Calculated properties

Within PBEsol, a neutral zinc-site vacancy (V(Zn)) (site 2 of 3) in ordered Mg0.5Zn0.5Se (space group P3m1, No. 156) (36-atom cell, from the pure elements) (remark: doubtful) is found to have a formation energy of 3.59 eV.

Within PBEsol+D3, neutral indium on the arsenic site (In(As)) (site 1 of 4) in Ga6InAs7 (space group I-4m2, No. 119) (28-atom cell, from the pure elements) (remark: doubtful: it includes the strain energy of another functional's geometry) is found to have a formation energy of 2.25 eV.

Within r2SCAN, a neutral tin-site vacancy (V(Sn)) in BiSnBa2O6 (space group Fm-3m, No. 225) (40-atom cell, from the pure elements) is found to have a formation energy of 5.28 eV.

Within r2SCAN, a neutral lead-site vacancy (V(Pb)) in PbZr2C MAX phase (32-atom cell, from the pure elements) (remark: doubtful) is found to have a formation energy of 1.97 eV.

Within r2SCAN+rVV10, neutral phosphorus on the nickel site (P(Ni)) in NiCs2P2S6 (space group P2_1/c, No. 14) (44-atom cell, from the pure elements) (remark: doubtful: it includes the strain energy of another functional's geometry) is found to have a formation energy of 2.19 eV.

Within PBEsol, a neutral carbon-site vacancy (V(C)) in GaZr4GeC2 (space group P-6m2, No. 187) (32-atom cell, from the pure elements) is found to have a formation energy of 3.15 eV.

A neutral copper-site vacancy (V(Cu)) in Cu4PdTa (space group F-43m, No. 216) (24-atom cell, from the pure elements) was studied in HSE06 (remark: doubtful: it includes the strain energy of another functional's geometry), where its formation energy equals 0.67 eV.

Within mBEEF, a neutral sulfur-site vacancy (V(S)) (site 1 of 2) in Cd6S4SeTe (space group R3, No. 146) (24-atom cell, from the pure elements) (remark: doubtful: it includes the strain energy of another functional's geometry) is found to have a formation energy of 2.69 eV.

Within r2SCAN+SOC, a neutral Ge vacancy in Y8PtGe3Te4 (space group R-3m) (32-atom cell, from the pure elements) (remark: doubtful: it includes the strain energy of another functional's geometry) is found to have a formation energy of 2.83 eV.

Within MACE-MPA-0 (machine-learned potential), a neutral gallium-site vacancy (V(Ga)) (6-fold site) in ordered In1.5Ga1.5Se4 (space group R-3m, No. 166) (28-atom cell, from the pure elements) is found to have a formation energy of 0.23 eV.

Neutral gallium on the bromine site (Ga(Br)) (site 1 of 2) in GaAgBr2I2 (space group P1, No. 1) (30-atom cell, from the pure elements) was studied in SOGGA (remark: doubtful: it includes the strain energy of another functional's geometry), where its formation energy equals 2.50 eV.

Within LDA, a neutral calcium-site vacancy (V(Ca)) in CdPdCa (space group Pnma, No. 62) (24-atom cell, from the pure elements) (remark: doubtful: it includes the strain energy of another functional's geometry) is found to have a formation energy of 3.45 eV.